{"formula": "VSeTe", "case": "isolated sheet", "xc": "r2SCAN+rVV10", "largest local magnetic moment (spin contribution) [Bohr magnetons]": 1.241}